| crystal | system | method | remark | O-H bond distance [Å] | length of the shortest oxygen–zinc bond [Å] | largest bonded O–Zn distance [Å] | r(H···O) as hydrogen-bond donor [Å] |
|---|---|---|---|---|---|---|---|
| hydroxylated wurtzite ZnO(10-10) with 3.0 terminal OH, 3.0 bridging OH and 3.0 H2O per nm² | surface O atom (bonded to H and 3 Zn; donating an H bond to O; 1.8 Å below the adsorbate-free surface's top heavy atom) beside reacted hexafluoroacetylacetone (enol) (split into C5HF6O2 (on Zn) and H (on O)), at a coverage of 0.75/nm² | r²SCAN+rVV10 | other products may be lower | 0.97 | 1.97 | 2.12 | 2.06 |